DFT results

According to HSE06, a missing lithium atom in AlLiGe (F-43m) has an acceptor ionization energy (-/0) of 0.02 eV and a charge-state transition level (-/0) under the CBM of 0.40 eV.

At the r2SCAN with HSE06 band edges level, strontium replacing silver in BiAg2SbSe4 (Imma) (4a site at (0, 0, 0)) (remark: further charges may be stable) shows a charge-state transition level (0/+) referenced to the VBM of 0.66 eV and a donor ionization energy (0/+) of 0.00 eV.

At the r2SCAN+rVV10 with HSE06 band edges level, antisite bismuth on the copper sublattice in emplectite (CuBiS2) (remark: further charges may be stable) shows a charge-state transition level (+/2+) referenced to the VBM of 0.92 eV, a charge-state transition level (+/2+) under the CBM of 0.37 eV, a charge-state transition level (0/+) referenced to the VBM of 1.00 eV and a donor ionization energy (0/+) of 0.29 eV.

At the r2SCAN level, N on Se's site next to Re on W's site in 2H-WSe2 (P63/mmc) (remark: at or just beyond a band edge in HSE06) shows an acceptor ionization energy (-/0) of 1.26 eV.

At the r2SCAN level, nitrogen replacing oxygen in α-quartz GeO2 (P3_121) shows a charge-state transition level (0/+) referenced to the VBM of 0.58 eV and an acceptor ionization energy (-/0) of 2.62 eV.

At the HSE06 level, antimony replacing tellurium in zincospiroffite (Zn2Te3O8) (8f lattice site located at 0.14, 0.2, 0.05) shows a charge-state transition level (-/+) referenced to the VBM of 1.63 eV and a charge-state transition level (-/+) under the CBM of 3.12 eV.

According to r2SCAN with HSE06 band edges, a missing oxygen atom in Sr6CaZrB6O18 (R-3) (18f lattice site located at 0.01, 0.26, 0.19) has a charge-state transition level (0/2+) referenced to the VBM of 3.85 eV, a charge-state transition level (0/2+) under the CBM of 2.23 eV, an acceptor ionization energy (-/0) of 5.52 eV and a charge-state transition level (-/0) under the CBM of 0.56 eV.

At the DD-RSH-CAM level, O vacancy in Ruddlesden-Popper Sr2HfO4 (I4/mmm) (site 4e at 0 0 0.16) (remark: further charges may be stable; The perfect crystal gains by a distortion that a defect or a carrier set off in another calculation, so it is probably unstable at 0 K, and these numbers are for the undistorted form) shows a charge-state transition level (+/2+) referenced to the VBM of 4.17 eV, a charge-state transition level (+/2+) under the CBM of 2.54 eV, a charge-state transition level (0/+) referenced to the VBM of 4.87 eV and a donor ionization energy (0/+) of 1.84 eV.